First-principles data

Crystal  Space group  Functional  Calculated onset above band gap [eV]  Onset of direct absorption at 10 per μm [eV]  Direct absorption at 589 nm [per μm]  Efficiency of an ideal solar cell 0.5 μm thick by direct absorption [%]
Cu2NiPS4  I-4  r2SCAN shifted to the HSE06 gap  0.31  1.88  15  21.9
Li₂PbGeSe₄  Cm  r2SCAN shifted to the HSE06 gap + SOC  0.18  2.53  3.1  19.6
Ca3CePu2N6  C2/m  r2SCAN shifted to the HSE06 gap  0.00  1.69  19  33.6
BiNi₂InO₆  R3  r2SCAN+U shifted to the HSE06 gap  0.36  2.73  2.1  20.9
RbTcF₈  P4/nmm  r2SCAN shifted to the HSE06 gap  0.40  3.61  0.00  4.7
Na₈As₂S  C2/m  r2SCAN shifted to the HSE06 gap  0.32  2.29  8.4  22.4
Fe3Al2Si3  P-1  r2SCAN shifted to the HSE06 gap  0.21  1.53  33  25.7
La₂AgPdO₆  P-1  r2SCAN shifted to the HSE06 gap  0.38  1.92  17  21.9